- Mg(ClO4)2 (space group P21/c), (010) slab, top layer O, then Cl and O: DFT-r2SCAN surface energy σ 0.3 J/m^2
- Li2CoGeS4 (space group Pc), (011) slab, top layer a half-occupied layer of Li, then S, from the bulk band edges: DFT-r2SCAN E_vac − E_VBM 5.9 eV
- La6BO6N3 (space group Cmcm), (100) slab, top layer La6BO6N3, then La6BO6N3, from the bulk band edges: DFT-HSE06 conduction band minimum below the vacuum level 1.5 eV
- ordered Mg0.75Cd0.25Te (space group P-43m), point defect H_i: r2SCAN+rVV10 with HSE06 band edges (+/−) charge transition level above the VBM 1.29 eV, (+/−) charge transition level below the CBM 1.46 eV
- Al2CS (space group I-42d), self-localized electron: DFT-r2SCAN (remark: no self-trapped carrier was found) E_trap 0.00 eV
- Li2RhGa (space group F-43m), neutral Rh vacancy, Rh-rich: DFT-r2SCAN defect formation energy 1.2 eV
- Ti8Al4CN3 (space group P-3m1), (10-11) slab, top layer Ti, then Al, Ti, C, Ti, Al, N and Ti: DFT-r2SCAN E_vac − E_F 3.6 eV
- SrMg3TiN4 (space group I41/a), point defect H_i: r2SCAN with HSE06 band edges (+/−) charge transition level above the VBM 2.28 eV, (+/−) charge transition level below the CBM 1.31 eV